DFT results

compound, symmetry, system, theory, remark, result
TiAgF6, P-1, "neutral Cu interstitial, 32-atom cell", DFT-PBEsol, doubtful, net spin moment of the cell 3 μB
cobalt nickel boride CoNiB2, C2/m, -, DFT-r2SCAN, -, density of states within about 0.4 eV of the Fermi level 0.417 states/eV per atom; shear modulus (Hill average) 143.1 GPa; Young's modulus (Hill average) 370.0 GPa; Poisson's ratio (Hill average) 0.293; longitudinal speed of sound in a polycrystal 8.097 km/s; transverse speed of sound in a polycrystal 4.381 km/s
intermetallic ScZn2Ga, P4/mmm, "neutral Sc-on-Zn antisite (ScZn), relative to the pure elements, supercell of 32 atoms", PET-OMat-S (machine-learned potential), -, formation energy 0.10 eV
In4Ga2P5As, Pm, "neutral missing In atom (VIn) (site 2 of 4), supercell size: 24 atoms", PBEsol+D3(BJ), "doubtful: the moment doesn't fit the electron count, so bands are partly filled on this k-mesh", net spin moment of the cell 0.736 μB; largest spin moment on one atom 0.096 μB
intermetallic Zr3Ir2RhAl3, P31m, "neutral C in an interstitial position (C_i), relative to the pure elements, supercell of 27 atoms", PET-OMAD-S (machine-learned potential), -, formation energy 1.20 eV
HfSSe, C2/m, "two-dimensional crystal, 1L", HSE06+D3(BJ), -, electron effective mass 0.34 m_e
TaSn4S7Se3, P3m1, "neutral Sn-on-Se antisite (SnSe) (site 2 of 3), relative to the pure elements, supercell of 45 atoms", rVV10, -, formation energy 0.29 eV
intermetallic Mg3Hf3Zr(0001) surface, P6_3/m, 12.3 Å thick, r2SCAN+SOC, -, work function 4.08 eV
intermetallic PtAg2, P-3m1, -, BLYP, doubtful: it includes the strain energy of another functional's geometry, formation energy 0.02 eV/atom
scandium hafnium tantalum nitride Sc4Hf3TaN8, R-3m, "Mo-on-Hf substitution (MoHf), site fraction 1/6", DFT-r2SCAN, -, density of states within about 0.4 eV of the Fermi level 0.259 states/eV per atom
palladium platinum germanide PdPtGe, P31m, "neutral missing Pd atom (VPd), relative to the pure elements, supercell of 27 atoms", MS2, doubtful: it includes the strain energy of another functional's geometry, formation energy 1.25 eV
intermetallic Ru7Ir3, P-6m2, "Fe-on-Ru substitution (FeRu) (site 4 of 4), x_Fe = 4.76%", PBEsol+DMFT, -, largest lasting moment of a d shell in the paramagnet 0.954 μB; largest instantaneous moment of a d shell 2.118 μB
Cu2FeSnS4, I-42m, "(100) surface, 13.5 Å film", DFT (LDA), not the ground state, density of states within about 0.2 eV of the Fermi level 0.563 states/eV per atom; spin polarisation near the Fermi level -16.40 %; largest spin moment on one atom 2.917 μB
M-type LuTaO4, C2/c, "As-on-Ta substitution (AsTa), site fraction 1/4", DFT-HSE06, -, theoretical widest gap near the Fermi level 5.995 eV; theoretical gap between filled and empty levels 5.995 eV
thallium iodide TlI3, Pnma, "(010)-oriented surface, 6.2 Å thick", DFT-HSE06, -, mean distance to the nearest neighbour 3.036 Å; distance between the film's outermost nuclei 3.971 Å; shortest distance between two atoms 2.823 Å
Mo4SSeTe6, Cm, "neutral missing Te atom (VTe) (site 5 of 6), relative to the pure elements, supercell of 24 atoms", DFT (LDA), doubtful: it includes the strain energy of another functional's geometry, formation energy 2.90 eV